Compound, Symmetry, System, Theory, Remark, Result
LaAlTe2, Pm, -, r2SCAN + SOC, "The undoped crystal's own electrons and holes change the coefficient by 10 μV/K or more up to 10¹⁸ per cm³ at 600 K and up to 10¹⁹ at 900 K, and the second set's often at heavier doping and lower temperature too. Those values hang on the gap, and on giving electrons and holes the same relaxation time. r2SCAN usually makes a gap too narrow. HSE06 gives these bands a gap of 0.56 eV", ratio of electrical conductivity to relaxation time at 300 K without doping 0.00016 ×10¹⁸ per Ω m s; ratio of electrical conductivity to relaxation time at 600 K without doping 0.046 ×10¹⁸ per Ω m s; ratio of electrical conductivity to relaxation time at 900 K without doping 0.42 ×10¹⁸ per Ω m s
beta-Sr2GeN2, -, p-type conduction, HSE06 + SOC, -, Seebeck coefficient at 300 K and a carrier concentration of 1e+18 cm⁻³ -7 μV/K; Seebeck coefficient at 300 K and a carrier concentration of 1e+19 cm⁻³ 19 μV/K; Seebeck coefficient at 300 K and a carrier concentration of 1e+20 cm⁻³ 60 μV/K; Seebeck coefficient at 300 K and a carrier concentration of 1e+21 cm⁻³ 22 μV/K
K2Na(CO3)(HCO3)·2H2O, Pnma, -, r2SCAN+rVV10, -, "RMS atomic displacement (H, a axis, 298 K) 0.176 Å; root-mean-square displacement of hydrogen atoms along b at 298 K 0.179 Å; r.m.s. amplitude of thermal vibration of H along the c-axis at T = 298 K 0.197 Å; RMS atomic displacement (C, a axis, 298 K) 0.119 Å; root-mean-square displacement of carbon atoms along b at 298 K 0.132 Å; r.m.s. amplitude of thermal vibration of C along the c-axis at T = 298 K 0.117 Å"
CeY4N5, I4/m, -, r²SCAN, -, phonon free energy at 50 K 52 meV per atom; phonon free energy at 100 K 50 meV per atom; phonon free energy at 200 K 40 meV per atom; phonon free energy at 298 K 21 meV per atom; phonon free energy at 600 K -76 meV per atom; phonon free energy at 1000 K -262 meV per atom